Calculated properties

compound; symmetry; system; method; mean atomic volume [A^3/atom]
trigonal In5AlP5Sb; P3m1; +1% [1-100] uniaxial strain; vdW-DF2; 29.1
orthorhombic Nb4WB6; Cmmm; -; r2SCAN; 10.6